DFT results

1. Hf<sub>2</sub>SnSe<sub>6</sub>, vanadium dopant on a Sn site in a sheet, 1 of 4 replaced: DFT (LDA) ionization energy 6.05 eV
2. Sc<sub>4</sub>Ag<sub>2</sub>CuAl (R-3m), neutral Cu<sub>Al</sub> defect, 32-site supercell, all Δμ = 0 relative to the elemental phases: DFT-r2SCAN E<sub>form</sub> 0.62 eV
3. NbIr (P4/mmm): vdW-DF-cx DOS within ~0.4 eV of E<sub>F</sub> 0.817 states/eV per atom
4. MnGa<sub>2</sub>O<sub>4</sub>(110) (C2/m), 8.6 Å thick layer: DFT-HSE06 (remark: not the ground state) electron affinity 3.49 eV
5. Y2MnIr4Si3 (P-4m2), La substituting for Y, 1 in 8: DFT-r2SCAN (remark: not the ground state) unit cell dimension a 4.074 Å, cell parameter along the c axis 10.21 Å, mean distance between the dopant and its 16 nearest neighbours 3.218 Å, ΔV/V (per-atom volumes) 0.721 %
6. WNi<sub>3</sub> (P6<sub>3</sub>/mmc): TM (remark: doubtful: it includes the strain energy of another functional's geometry) formation energy per atom -0.02 eV/atom
7. Magnéli phase Ti<sub>6</sub>O<sub>11</sub>, N<sub>O</sub> defect (site 3 of 11), 1 of 22 replaced: DFT-r2SCAN unit cell dimension a 5.566 Å, length of lattice vector b 7.114 Å, cell parameter along the c axis 9.717 Å, mean distance between the dopant and its 3 nearest neighbours 1.896 Å, ΔV/V (per-atom volumes) 0.197 %
8. Mo<sub>4</sub>S<sub>5</sub>Se<sub>2</sub>Te (Pm): SCAN+rVV10 (remark: doubtful: it includes the strain energy of another functional's geometry) formation energy per atom -0.82 eV/atom